First-principles data

La2Hf2SiO9 (space group C2/m)
functional: HLE16
remark: doubtful
mh* (harmonic average over directions): 3.292 m_e

In2Ga2Al3Sb7 (space group R3m)
functional: PET-OMat-S (machine-learned potential)
K0: 43 GPa

Zn3GeS4 (space group Pmm2)
functional: r2SCAN+rVV10
computed smallest direct gap: 1.870 eV

ordered Hf3Te0.75S0.25 (space group P1), under biaxial strain of +3.6% in the (001) plane, other dimensions fixed
functional: HSE
computed band gap Eg: 0.00 eV

Hf2Ni2AlAs (space group I-42d), ε_[001] = -1%, uniaxial
functional: r2SCAN+rVV10
computed band gap Eg: 0.64 eV

ZrSnPt2Se8 (space group P1), biaxially strained by +1% in the (001) plane
functional: GW (G0W0@r2SCAN)
computed smallest direct gap: 1.581 eV

Cu2GaAlO4 (space group P-3m1), +1.6% biaxial strain in the (0001) plane
functional: LDA
CBM effective mass: 0.55 m_e

Ag2HgSiS3Se (space group Cm)
functional: r²SCAN
lowest zone-center optical phonon frequency (negative if imaginary): 18.99 1/cm